{"formula": "(0001) face of wurtzite-structure ZnO after hydroxylation, carrying 5.6 OH bridges per nm²", "case": "Cl atom (in Cl2HSi; bonded to Si; Cl-Si 2.04 Å) of reacted SiHCl3 (split into Cl2HSi (on O) and Cl (on Zn)), surface concentration Γ = 0.92 nm⁻²", "xc": "HSE06 ΔSCF on r²SCAN+rVV10 geometries", "remark": "not checked against measurements; the slab has an unscreened polarization field; other products may be lower", "chemical shift ΔEb of the chlorine 2p3/2 binding energy relative to chlorine bonded to silicon in SiHCl₃ vapour [eV]": -3.18}
{"formula": "bare (1̄11) surface of monoclinic ZrO₂", "case": "Cl atom (in Cl3Ti; bonded to Ti) of the adsorbed product of the step TiCl3* → TiCl2* + Cl* (earlier: TiCl4 dissociates at its bond to Cl), surface concentration Γ = 0.75 nm⁻²", "xc": "HSE06 ΔSCF on r²SCAN+rVV10 geometries", "remark": "not checked against measurements; the product may have lower forms", "chemical shift ΔEb of the chlorine 2p3/2 binding energy relative to chlorine bonded to titanium in TiCl₄ vapour [eV]": -2.18}
{"formula": "bare (100)-oriented copper surface", "case": "Cl atom (bonded to 4 Cu of the surface) of the adsorbed product of the step SiH2Cl2 → SiH2Cl* + Cl*, surface concentration Γ = 0.99 nm⁻²", "xc": "PBEsol ΔSCF on r²SCAN+rVV10 geometries", "remark": "not checked against measurements; the product may have lower forms", "BE(Cl 2p3/2) + Φ(adsorbate-free surface) − BE(Cl 2p3/2, Cl bonded to Si in SiH₂Cl₂ gas) [eV]": -3.02}
{"formula": "bare (111)-oriented aluminum surface", "case": "Cl atom (in AlCl2; bonded to Al) of the adsorbed product of the step AlCl3 → AlCl2* + Cl*, surface concentration Γ = 0.91 nm⁻²", "xc": "PBEsol ΔSCF on r²SCAN+rVV10 geometries", "remark": "not checked against measurements; the product may have lower forms", "BE(Cl 2p3/2) + Φ(adsorbate-free surface) − BE(Cl 2p3/2, Cl bonded to Al in AlCl₃ gas) [eV]": -3.47}